Calculated properties

With r²SCAN molecular dynamics, we obtain for one impact of a neutral 25 eV Ar atom on free-standing SLG (impact along the surface normal, target point offset 0.1 Å from the center of the largest top-layer opening, initial lateral distances 1.32 and 1.36 Å to top C atoms, substrate temperature 0 K, depths referenced to the highest host atom, positive inward) (remark: one trajectory, not a mean) a depth of the projectile at t = 71.4 fs of -1.80 Å.